orthorhombic Al2PSb in Ima2 by DFT (PBEsol) => ΔH_f -0.3 eV atom⁻¹
rhombohedral Mg5Au in R32 by MACE-MPA-0 (machine-learned potential) => ΔH_f -0.2 eV atom⁻¹
tetragonal Pb2HfTiO6 in P4/mmm by WC => calculated smallest valence-to-conduction band gap at the same k-point 1.632 eV
trigonal HfSn3S2Se6 in P3m1 by HSE06@PBE => calculated smallest valence-to-conduction band gap at the same k-point 1.534 eV
hexagonal Li6CS in P-6m2, +1.5% biaxial strain in the (0001) plane by DFT (PBE) => D(E) averaged from about 0.2 eV below to about 0.2 eV above E_F 0.100 states/eV per atom, total energy per atom referenced to zero strain 1.726 meV per atom, direction-averaged in-plane stress σ_ip (positive for tension) 1.626 GPa
orthorhombic ZnBi2O6 in Pmn2_1, -2.4% uniaxial strain along [010] by DFT (PBE) => lattice parameter along the a axis 7.996 angstrom, unit-cell edge length b 5.708 angstrom, lattice constant c 5.476 angstrom, crystallographic density D_x 7.698 g/cm³, average nearest-neighbor distance 2.110 angstrom, minimum distance from Bi to its nearest neighbors 2.106 angstrom
marcasite FeS2 in Pnnm, +1.5% biaxial strain in the (001) plane by DFT (PBE) (remark: doubtful) => static dielectric constant κ 28 [lab value: unstrained FeS2 (Pa-3): static permittivity = 26.31 (infrared reflectivity oscillator fit)]
Ga3InN4 in P3m1 by DFT (PBEsol) => crystallographic density D_x 6.386 g/cm³, average nearest-neighbor distance 1.962 angstrom, lattice parameter along the a axis 3.264 angstrom, lattice constant c 10.71 angstrom, mean bond length between the In site and its 4 nearest neighbours 2.102 angstrom